We ran PET-OMat-S (machine-learned potential) on In₅Sb₄Bi (space group Imm2, No. 44) (+1.5% biaxial (001) strain at constant perpendicular cell length) and found that its strain energy per atom is 3.655 meV per atom and its average in-plane stress (σxx + σyy)/2 (tensile > 0) is 1.042 GPa.
When Fe3Ni2 (space group P4/mmm) (-1% biaxial strain in the (001) plane) is calculated with PET-OMat-S (machine-learned potential), the strain energy per atom is 1.678 meV per atom and the average in-plane stress (σxx + σyy)/2 (tensile > 0) is -2.455 GPa.
When Be₄ReGa (space group F4̄3m, No. 216) (+3% axial strain along [111] at fixed cross-section) is calculated with SevenNet-l3i5 (machine-learned potential), the strain energy per atom is 1.573 meV per atom and the axial stress under uniaxial loading (tensile positive) is 3.260 GPa.
We ran MEAM (force field) on Mn₃Fe₃Ni₄ (space group P4/mmm, No. 123) (+3.6% [110] uniaxial strain) and found that its strain energy per atom is 3.800 meV per atom and its axial stress under uniaxial loading (tensile positive) is 3.021 GPa.
When BiRuO₃ (space group R3c, No. 161) (+1.5% biaxial strain parallel to (0001)) is calculated with MACE-MPA-0 (machine-learned potential), the strain energy per atom is 3.832 meV per atom and the average in-plane stress (σxx + σyy)/2 (tensile > 0) is 3.231 GPa.
When marcasite-type OsP₂ (space group Pnnm, No. 58) (+0.8% [010] uniaxial strain) is calculated with GGA-PBE, the strain energy per atom is 1.457 meV per atom and the axial stress under uniaxial loading (tensile positive) is 3.905 GPa.
When zinc-blende InAs (space group F-43m) (+5.4% shear strain between [001] and [110]) is calculated with DFT-LDA, the strain energy per atom is 9.150 meV per atom and the τ is 2.010 GPa.
We ran PBE+D3(BJ) on MoSeTe (space group P-6m2) (-1% biaxial strain in the (0001) plane) and found that its strain energy per atom is 2.792 meV per atom and its average in-plane stress (σxx + σyy)/2 (tensile > 0) is -1.971 GPa.
We ran MACE-MPA-0 (machine-learned potential) on Ti₆AlSiC₄ (space group P6̄m2, No. 187) (+1% biaxial strain parallel to (0001)) and found that its strain energy per atom is 3.274 meV per atom and its average in-plane stress (σxx + σyy)/2 (tensile > 0) is 4.166 GPa.
When MnFe2Co2Ni7 (space group Pmmm) (-2% biaxial strain in the (001) plane) is calculated with MEAM (force field), the strain energy per atom is 7.946 meV per atom and the average in-plane stress (σxx + σyy)/2 (tensile > 0) is -5.833 GPa.
When PtPd₂Ni₅Si₈ (space group Pm, No. 6) (-1.5% biaxial strain parallel to (100)) is calculated with PET-OMat-S (machine-learned potential), the strain energy per atom is 3.532 meV per atom and the average in-plane stress (σxx + σyy)/2 (tensile > 0) is -2.883 GPa.
We ran PET-MAD-S 1.6 (machine-learned potential) on TiVGeSi₃ (space group C2, No. 5) (-1.6% [001] uniaxial strain) and found that its strain energy per atom is 3.773 meV per atom and its axial stress under uniaxial loading (tensile positive) is -5.677 GPa.
When Ca₂ZnN₂ (space group I4/mmm, No. 139) (-1.2% [110] uniaxial strain) is calculated with GGA-PBE, the strain energy per atom is 0.931 meV per atom and the axial stress under uniaxial loading (tensile positive) is -1.577 GPa.
When RuCoNiSi₆ (space group P3m1, No. 156) (-1% [112̄0] uniaxial strain) is calculated with PET-OMat-S (machine-learned potential), the strain energy per atom is 0.395 meV per atom and the axial stress under uniaxial loading (tensile positive) is -0.893 GPa.
When orthorhombic BaI2 (space group Pnma) (+2.25% uniaxial strain along [100]) is calculated with PET-OMat-S (machine-learned potential), the strain energy per atom is 1.234 meV per atom and the axial stress under uniaxial loading (tensile positive) is 0.398 GPa.
We ran PET-OMat-S (machine-learned potential) on A15 V₃Ge (+0.75% [001] uniaxial strain) and found that its strain energy per atom is 0.201 meV per atom and its axial stress under uniaxial loading (tensile positive) is 0.713 GPa.
When Mo (space group Im-3m) (-0.75% biaxial strain in the (001) plane) is calculated with PET-OMat-S (machine-learned potential), the strain energy per atom is 2.712 meV per atom and the average in-plane stress (σxx + σyy)/2 (tensile > 0) is -3.707 GPa.
When SnGeSi₂O₈ (space group Cmm2, No. 35) (-3% axial strain along [100] at fixed cross-section) is calculated with rigid-ion Morse (force field), the strain energy per atom is 14.08 meV per atom and the axial stress under uniaxial loading (tensile positive) is -16.65 GPa.
We ran r²SCAN on an atomically thin sheet of InS (εyy = +3.2%, other strain components zero, y in-plane and ⊥ shortest lattice vector) and found that its strain energy per atom is 6.554 meV per atom and its 2D uniaxial stress σ (positive in tension) is 1.965 N/m.
We ran PET-OMat-S (machine-learned potential) on thortveitite-type Mg₂As₂O₇ (-1.5% biaxial strain parallel to (010)) and found that its strain energy per atom is 2.633 meV per atom and its average in-plane stress (σxx + σyy)/2 (tensile > 0) is -2.308 GPa.
When Ba₂TiNbS₆ (space group P3̄m1, No. 164) (-1.6% [11̄00] uniaxial strain) is calculated with GGA-PBEsol, the strain energy per atom is 1.542 meV per atom and the axial stress under uniaxial loading (tensile positive) is -1.294 GPa.
When Pb₄SnS₅ (space group Immm, No. 71) (shear strain of +4.5% between the [100] and [001] directions) is calculated with r²SCAN, the strain energy per atom is 10.19 meV per atom and the τ is 2.767 GPa.
We ran MEAM (force field) on wurtzite AlN (+1.5% [112̄0] uniaxial strain) and found that its strain energy per atom is 1.083 meV per atom and its axial stress under uniaxial loading (tensile positive) is 1.782 GPa.
We ran r2SCAN+rVV10 on Bi2Te3 (space group R-3m) (+1% biaxial strain in the (0001) plane) and found that its strain energy per atom is 1.392 meV per atom and its average in-plane stress (σxx + σyy)/2 (tensile > 0) is 0.645 GPa.
When IrPt₇Si₈ (space group Pm, No. 6) (+3% biaxial strain parallel to (100)) is calculated with MACE-MPA-0 (machine-learned potential), the strain energy per atom is 26.47 meV per atom and the average in-plane stress (σxx + σyy)/2 (tensile > 0) is 8.847 GPa.
When ordered In₀.₂₅Ga₀.₇₅N (space group P6₃mc, No. 186) (shear strain of +2.25% between the [11̄00] and [0001] directions) is calculated with PET-OMat-S (machine-learned potential), the strain energy per atom is 1.638 meV per atom and the τ is 1.799 GPa.
When BaSrTi₂O₆ (space group Fm3̄m, No. 225) (+0.8% [001] uniaxial strain) is calculated with GGA-PBE, the strain energy per atom is 0.569 meV per atom and the axial stress under uniaxial loading (tensile positive) is 1.862 GPa.
We ran GFN1-xTB (tight binding) on 8H-SiC (+0.5% [11̄00] uniaxial strain) and found that its strain energy per atom is 0.309 meV per atom and its axial stress under uniaxial loading (tensile positive) is 1.757 GPa.
We ran PET-OMAD-S (machine-learned potential) on CuInO₂ (space group R3m, No. 160) (+1.5% axial strain along [112̄0] at fixed cross-section) and found that its strain energy per atom is 1.316 meV per atom and its axial stress under uniaxial loading (tensile positive) is 2.158 GPa.
When ordered Hf₀.₂Zr₀.₈O₂ (space group I4/m, No. 87) (+1.5% biaxial (100) strain at constant perpendicular cell length) is calculated with r²SCAN, the strain energy per atom is 9.600 meV per atom and the average in-plane stress (σxx + σyy)/2 (tensile > 0) is 9.055 GPa.
We ran GGA-PBEsol on monteponite (CdO) (-0.8% [110] uniaxial strain) and found that its strain energy per atom is 0.312 meV per atom and its axial stress under uniaxial loading (tensile positive) is -1.008 GPa.
We ran PET-OMat-S (machine-learned potential) on ordered Mg₀.₅Zn₀.₅O (space group R3m, No. 160) (+2.4% [112̄0] uniaxial strain) and found that its strain energy per atom is 2.762 meV per atom and its axial stress under uniaxial loading (tensile positive) is 3.019 GPa.